First-principles data

HSE06 ΔSCF on r²SCAN geometries run on low-density amorphous InGaZnO4 (5.24 g/cm³), Zn atom (with a share of the trapped electrons; neighbours O at 1.91 and 2.03 Å; nearest metal Ga at 2.51 Å; 1.72 Å from the defect) at an O vacancy (charge 0; the missing O was bonded to 2 In, 1 Ga and 1 Zn; nearest metals Ga at 1.6 Å, Zn at 1.7 Å, In at 2.5 Å, In at 3.2 Å and Ga at 3.8 Å) (remark: not checked against measurements; a learned potential made the glass) finished: core-level Zn 2p binding-energy shift (relative to its element's mean in the defect-free film) = 0.07 eV
r²SCAN ΔSCF run on amorphous In-Zn oxide (In:Zn = 1:3), Zn atom (neighbours O at 1.95, 1.99, 2.03 and 2.11 Å; nearest metal Zn at 2.89 Å; 2.04 Å from the defect) at an O vacancy (charge +2; the missing O was bonded to 1 In and 4 Zn; nearest metals Zn at 2.0 Å, Zn at 2.0 Å, In at 2.3 Å, Zn at 2.8 Å and Zn at 2.9 Å) (remark: not checked against measurements; a learned potential made the glass; without the cell's charged background, about 0.2 eV higher per unit of positive charge) finished: core-level Zn 2p binding-energy shift (relative to its element's mean in the defect-free film) = 0.53 eV
LAK ΔSCF on r²SCAN geometries run on a-In–Ga–Zn–O with cation ratio In:Ga:Zn = 1:1:2, Zn atom (neighbours O at 1.89, 1.91 and 1.98 Å; H at 1.67 Å; nearest metal Zn at 3.06 Å; 1.67 Å from the defect) at interstitial H (charge -1; as H on metal; nearest metals Zn at 1.7 Å, In at 1.9 Å, Zn at 2.7 Å, Ga at 2.9 Å and Zn at 3.4 Å) (remark: not checked against measurements; a learned potential made the glass; usually not the lowest form at this charge; includes a lasting rearrangement of the glass; without the cell's charged background, about 0.2 eV higher per unit of positive charge) finished: core-level Zn 2p binding-energy shift (relative to its element's mean in the defect-free film) = -0.10 eV
r²SCAN ΔSCF run on a-In–Ga–Zn–O with cation ratio In:Ga:Zn = 1:2:1, Zn atom (neighbours O at 1.91, 1.95 and 2.00 Å; H at 1.70 Å; nearest metal Ga at 2.85 Å; 1.7 Å from the defect) at an O vacancy holding one H (charge +1; as H on metal; the missing O was bonded to 1 Ga and 3 Zn; nearest metals Zn at 1.7 Å, Zn at 1.9 Å, Zn at 2.1 Å, Ga at 2.7 Å and In at 3.5 Å) (remark: not checked against measurements; a learned potential made the glass; without the cell's charged background, about 0.2 eV higher per unit of positive charge) finished: core-level Zn 2p binding-energy shift (relative to its element's mean in the defect-free film) = 0.32 eV
r²SCAN ΔSCF run on a-In–Ga–Zn–O with cation ratio In:Ga:Zn = 1:1:4, metal with a share of the trapped electrons at an O vacancy holding one H (charge -1; with two electrons trapped on metals) (remark: not checked against measurements; a learned potential made the glass; without the cell's charged background, about 0.2 eV higher per unit of positive charge; most sites may ionize in a larger cell; some sites include a lasting rearrangement of the glass; most sites are probably less stable than at charge +1) finished: core-level Zn 2p binding-energy shift (relative to its element's mean in the defect-free film, mean over the 3 sites where it's bonded to 2 O) = 0.15 eV, core-level Zn 2p binding-energy shift (relative to its element's mean in the defect-free film, mean over the 6 sites where it's bonded to 3 O) = -0.03 eV